DFT results

According to DFT-PBE, ZrSiC₂ (space group P3m1, #156) (under uniaxial strain of +3% in the [11̄00] direction) (remark: doubtful) has an average ε_∞ of 15.59 and a long-wavelength refractive index n_∞ averaged over polarisation directions of 3.948.
At the DFT-PBE level, ZnSe (+2% biaxial strain in (111), no Poisson relaxation) (remark: doubtful) shows an average ε_∞ of 7.580 and a long-wavelength refractive index n_∞ averaged over polarisation directions of 2.753. Experiment gives unstrained ZnSe (F-43m) a refractive index of 2.42 (mid-infrared). Experiment gives unstrained ZnSe (cubic, F-43m) an electronic permittivity of 5.9.
At the r²SCAN+D3(BJ) level, Sc₂Cl₃Br₃ (space group R3, #146) shows an average ε_∞ of 3.568, a long-wavelength refractive index n_∞ averaged over polarisation directions of 1.889 and an optical birefringence (extraordinary minus ordinary) of -0.169.
According to DFT-PBE, CuAu-ordered InGaP2 (space group P-4m2) (+2% biaxial strain in the (001) plane) (remark: doubtful) has an average ε_∞ of 12.34.
According to DFT-PBEsol, Mg3CTe (space group Pm-3m) (remark: doubtful) has an average ε_∞ of 12.16.
According to DFT (LDA), GaN (biaxial ε_∥ = +1.5%, (0001) plane) has an average ε_∞ of 5.918 and a long-wavelength refractive index n_∞ averaged over polarisation directions of 2.433. Experimentally, unstrained GaN (wurtzite, P63mc) has an electronic permittivity of 5.35 (high-frequency) and a refractive index of 2.4 (at 555 nm, 300 K).
According to DFT-PBE, MgGeZn₂O₄ (space group P3m1, #156) has an average ε_∞ of 5.290 and a long-wavelength refractive index n_∞ averaged over polarisation directions of 2.300.
At the DFT-PBE level, ScInN₂ (space group R3̄m, #166) shows an average ε_∞ of 8.950 and a lowest optical phonon frequency at Γ (imaginary shown as negative) of 120.8 1/cm.